r2SCAN run on V_O with added F near the a-ZrO2/a-Al2O3 interface, 5.2 Å into the amorphous Al2O3 from interface 1 (remark: one site in one model; one charge is only metastable; the glass itself may hold the carrier; a nearby site is lower; a lower state of another sort isn't counted; the same calculation in HSE06 missed its lab check) finished: transition level above valence band of amorphous ZrO2 (+2/+1) = -0.17 eV